indium-doped wurtzite GaN (33.3% of cation sites), (0001) film at +1% biaxial strain, one quasi-random Ga32In16N48 cell by LDA (remark: not checked against measurements) -> static k value perpendicular to the c-axis at fixed strain 11.33, ε$_{33}$^S (static) 12.36
(Ca, Zr)-codoped w-GaN with Ca on 4.17% and Zr on 4.17% of cation sites, stress-free, one quasi-random Ga44Ca2Zr2N48 cell by r²SCAN+rVV10 (remark: not checked against measurements) -> static k value perpendicular to the c-axis at fixed strain 10.00, ε$_{33}$^S (static) 11.44
(Mg, Hf)-codoped w-AlN with Mg on 16.7% and Hf on 16.7% of cation sites, (0001) film at -2% biaxial strain, one quasi-random Al32Mg8Hf8N48 cell by r²SCAN (remark: not checked against measurements) -> static k value perpendicular to the c-axis at fixed strain 8.74, ε$_{33}$^S (static) 10.96
w-AlN:Y with Y at 8.33% of cation sites, located in every other (0001) cation plane, stress-free, Al44Y4N48 cell by HSE06 -> static k value perpendicular to the c-axis at fixed strain 8.43, ε$_{33}$^S (static) 9.91
calcium-doped wurtzite ZnO (8.33% of cation sites), (0001) film at -2% biaxial strain, one quasi-random Zn44Ca4O48 cell by r²SCAN+rVV10 (remark: not checked against measurements) -> static k value perpendicular to the c-axis at fixed strain 8.32, ε$_{33}$^S (static) 9.08
wurtzite-type AlN with scandium on 33.3% of the cation sites, filling adjoining basal planes sequentially, stress-free, Al32Sc16N48 cell by PBEsol -> static k value perpendicular to the c-axis at fixed strain 10.26, ε$_{33}$^S (static) 11.89
wurtzite Al0.75Sc0.25N with Mg on 4.17% of the cation sites and Hf on 4.17% of the cation sites, stress-free, one quasi-random Al32Sc12Hf2Mg2N48 cell by LDA -> static k value perpendicular to the c-axis at fixed strain 9.64, ε$_{33}$^S (static) 13.38
wurtzite-type GaN with scandium on 50% of the cation sites, filling adjoining basal planes sequentially, stress-free, Ga24Sc24N48 cell by r²SCAN+rVV10 (remark: not checked against measurements) -> static k value perpendicular to the c-axis at fixed strain 11.40, ε$_{33}$^S (static) 12.40
aluminum-doped wurtzite Ga$_{0.75}$Sc$_{0.25}$N (33.3% of cation sites), stress-free, one quasi-random Ga20Al16Sc12N48 cell by PBEsol (remark: not checked against measurements) -> static k value perpendicular to the c-axis at fixed strain 10.35, ε$_{33}$^S (static) 13.08
magnesium-doped wurtzite ZnO (16.7% of cation sites), stress-free, one quasi-random Zn40Mg8O48 cell by r²SCAN (remark: not checked against measurements) -> static k value perpendicular to the c-axis at fixed strain 8.00, ε$_{33}$^S (static) 8.92
(Ca, Ta)-codoped w-GaN with Ca on 33.3% and Ta on 16.7% of cation sites, stress-free, one quasi-random Ga24Ca16Ta8N48 cell by r²SCAN+rVV10 (remark: not checked against measurements) -> static k value perpendicular to the c-axis at fixed strain 12.99, ε$_{33}$^S (static) 14.33
wurtzite Zn0.67Mg0.33O with Al on 8.33% of the cation sites and compensating vacancies on 4.17% of the cation sites, stress-free, one quasi-random Zn26Mg16Al4O48 cell by r²SCAN+rVV10 (remark: not checked against measurements) -> static k value perpendicular to the c-axis at fixed strain 7.21, ε$_{33}$^S (static) 8.81
(Sr, Ge)-codoped w-AlN with Sr on 12.5% and Ge on 12.5% of cation sites, stress-free, one quasi-random Al36Sr6Ge6N48 cell by LDA -> static k value perpendicular to the c-axis at fixed strain 9.85, ε$_{33}$^S (static) 10.98
(Li, Hf)-codoped w-AlN with Li on 4.17% and Hf on 8.33% of cation sites, stress-free, one quasi-random Al42Hf4Li2N48 cell by PBEsol -> static k value perpendicular to the c-axis at fixed strain 8.87, ε$_{33}$^S (static) 11.19
(Mg, Ge)-codoped w-GaN with Mg on 16.7% and Ge on 16.7% of cation sites, stress-free, one quasi-random Ga32Mg8Ge8N48 cell by r²SCAN (remark: not checked against measurements) -> static k value perpendicular to the c-axis at fixed strain 9.69, ε$_{33}$^S (static) 10.67
hafnium-doped wurtzite AlN (6.25% of the cation sites) with 2.08% compensating cation vacancies, (0001) film at +2% biaxial strain, one quasi-random Al44Hf3N48 cell by LDA (remark: not checked against measurements) -> static k value perpendicular to the c-axis at fixed strain 8.88, ε$_{33}$^S (static) 11.23